Calculated properties

Formula  Space group  Theory  Density of states within about 0.2 eV of the Fermi level [states/eV per atom]  Mean Fermi velocity [10⁵ m/s]
B2 NiTi  Pm-3m  LDA  1.349  3.543